Simulation summary

crystal, symmetry, system, functional, remark, result, observed
rock-salt YN, Fm-3m, +1.6% biaxial strain in the (001) plane, PET-OMat-S (machine-learned potential), -, strain energy per atom 7.593 meV atom⁻¹; average of the two in-plane principal stresses (tension taken as positive) 4.973 GPa, -
Na2BiAsSnS6, P3, -, MACE-MPA-0 (machine-learned potential), -, lowest Γ-point phonon frequency excluding acoustic modes (imaginary reported as negative) 52.36 cm^-1, -
NbAlB₄, Pmmm, "(100) biaxial strain, ε = -1.2%", LDA, -, density of states N(E) averaged over approximately EF ± 0.2 eV 0.219 states/eV per atom, -
HfSiO₄ (hafnium silicate), R3̄m, -, vdW-DF, -, hole effective mass mh* harmonically averaged over directions 0.966 m_e, -
C14 TaCr₂, -, external pressure of 15 GPa, vdW-DF-cx, -, density of states N(E) averaged over approximately EF ± 0.4 eV 0.907 states/eV per atom, -
CoAuAg₂, Pmm2, opposite spins on successive (001) layers, LDA, -, density of states N(E) averaged over approximately EF ± 0.4 eV 0.952 states/eV per atom; maximum local spin moment 1.670 μ_B, -
KLiNb₂O₆, R3, -, SevenNet-0 (machine-learned potential), -, elastic tensor component C11 94.96 GPa; elastic tensor component C12 52.60 GPa; elastic tensor component C13 25.24 GPa; elastic tensor component C33 156.6 GPa; elastic tensor component C44 -92.57 GPa, -
Sr2HfZrO6, P4/mmm, at 6 GPa, LDA, -, computed energy gap 3.5 eV, -
In4Ga4SSe7, P3m1, +0.75% biaxial strain in the (0001) plane, r²SCAN+D3(BJ), -, cell parameter a 3.889 Å; lattice constant c 32.81 Å; theoretical density 5.112 g/cm^3; mean distance to the closest neighbouring atom 2.536 Å; shortest bond length from Se to its first coordination sphere 2.497 Å; longest Se–neighbour distance in the first coordination sphere 2.615 Å, -
YTaO₄ (yttrium tantalate), P4̄m2, external pressure of 6 GPa, WC, -, computed energy gap 2.2 eV, YTaO4 (phase not stated) at ambient pressure: optical gap 5.0 eV (luminescence excitation spectrum)
ScBN₂, P3m1, using the AlBN₂ cell parameters, GGA-PBEsol, -, computed lowest direct bandgap 1.482 eV, -
WNi₂Cu, Fm3̄m, -, GGA-PBE, -, formation energy 0.1 eV/atom, -
LiZnPO₄ (lithium zinc phosphate), I4̄, uniaxially strained by +2% along [001], GGA-PBE, -, computed lowest direct bandgap 5.158 eV, -
TiSn₂S₆, -, freestanding sheet, TPSS, -, ionization potential (IP) 6.5 eV, -
CoPt2Ni, Pmmm, -, GGA-PBEsol, -, longest Ni–neighbour distance in the first coordination sphere 2.669 Å, -
HfTiN₂, P6̄m2, -, GGA-PBEsol, -, formation energy -1.9 eV/atom, -
ZnRuPBi, R3m, -, r²SCAN, -, computed energy gap 0.0 eV, -
HfTi3N4, P4/mmm, +3% biaxial strain in the (100) plane, MACE-MPA-0 (machine-learned potential), -, V/N 11 Å^3/atom, -
MgPdF4, Cmmm, -, GGA-PBE, -, formation energy -2.2 eV/atom, -
bcc titanium, -, -, LAK, -, density of states N(E) averaged over approximately EF ± 0.2 eV 2.379 states/eV per atom; average electron speed at the Fermi level 2.838 10⁵ m/s, -
GeTi2O6, C222, -, rigid-ion Morse (force field), without LO-TO splitting, highest optical phonon frequency at Γ 1006 cm^-1, -
Ga₈P₃As₂Sb₃, Pm, "(100) biaxial strain, ε = +2.4%", GGA-PBE, -, cell parameter a 7.088 Å; b 8.451 Å; lattice constant c 7.320 Å; theoretical density 4.700 g/cm^3; mean distance to the closest neighbouring atom 2.498 Å; shortest bond length from Sb to its first coordination sphere 2.610 Å, -
Si₇C₉, Pmm2, external pressure of 2 GPa, r²SCAN+rVV10, -, cell parameter a 6.117 Å; b 6.217 Å; lattice constant c 5.325 Å; theoretical density 2.499 g/cm^3; mean distance to the closest neighbouring atom 1.681 Å; shortest bond length from C to its first coordination sphere 1.501 Å, -
In₄P₃As, Amm2, -, HSE06@PBE, -, computed lowest direct bandgap 0.753 eV, -
Sr2ZrSnO6, I4/m, -, rSCAN, doubtful, hole effective mass mh* harmonically averaged over directions 2.268 m_e, -
Ba₂Cu₃O₄Cl₂, I4/mmm, sheared by +1.5% between the [001] and [100] axes, r²SCAN, -, density of states N(E) averaged over approximately EF ± 0.4 eV 0.295 states/eV per atom; strain energy per atom 0.203 meV atom⁻¹; shearing stress (τ) 0.223 GPa, -
Sr₄V₃RuO₁₂, Im3̄m, -, r²SCAN, -, maximum local spin moment 1.120 μ_B, -
Pb₃Si₃N₈, Pm, -, GGA-PBEsol, -, average Pb-site bond length (4 nearest neighbors) 2.137 Å, -
CuPt-ordered InGaSb₂, -, -, PET-OMat-S (machine-learned potential), without LO-TO splitting, highest optical phonon frequency at Γ 193 cm^-1, -
BaSrHfTiO₆, P4/nmm, -, GGA-PBE, -, V/N 14 Å^3/atom, -
α-strontium manganite, P6₃/mmc, uniaxially strained by +2.4% along [11̄00], GGA-PBE, not the ground state, maximum local spin moment 2.600 μ_B, "unstrained SrMnO3 (cubic perovskite, Pm-3m): ordered moment 2.6 μB (for Mn)"
LuRh₂As₂, P4/nmm, -, MACE-MPA-0 (machine-learned potential), doubtful: it relaxed to a cell whose proportions differ from the given one's by over 8%, V/N 18 Å^3/atom, -